Computed values

Calculations on an O atom (of a hydroxyl; neighbours Zn at 2.05 Å (which has 4 O), In at 2.16 Å (6 O), In at 2.57 Å (6 O); H at 0.968 Å; 0.97 Å from the defect) at interstitial H (charge +1; as a hydroxyl; nearest metals Zn at 2.4 Å, In at 2.6 Å, In at 2.7 Å, Ga at 2.9 Å and In at 3.4 Å) in InGaZnO₄ in a low-density amorphous state at 5.53 g/cm³ (spectrum broadened by 1 eV, photon energies calibrated using the experimental ZnO peak) with r2SCAN with a full core hole (remark: such values missed their lab check; a learned potential made the glass; includes a lasting rearrangement of the glass) yield an O K-edge onset energy (σ = 0.25 Mb) of 533.00 eV, a centroid energy of the O K-edge absorption spectrum between 528 and 548 eV of 539.29 eV, an E_peak (O K-edge XAS, peak 1 of 2) of 535.5 eV and an O K-edge photoabsorption peak location (no. 2 of 2) of 540.4 eV.
Calculations on an O atom (neighbours Zn at 1.94 Å (which has 4 O), In at 2.10 Å (6 O), In at 2.13 Å (6 O), In at 2.32 Å (6 O)) in amorphous In-Ga-Zn oxide (In:Ga:Zn = 2:1:3) (defect-free, quenched sample 1, 1 eV broadening, energy scale calibrated to ZnO's measured peak) with r2SCAN with a full core hole (remark: such values missed their lab check; a learned potential made the glass) yield an O K-edge onset energy (σ = 0.25 Mb) of 531.98 eV, a centroid energy of the O K-edge absorption spectrum between 528 and 548 eV of 538.47 eV, an E_peak (O K-edge XAS, peak 1 of 3) of 533.5 eV, an O K-edge photoabsorption peak location (no. 2 of 3) of 539.2 eV and an E_peak (O K-edge absorption, peak 3 of 3) of 544.8 eV.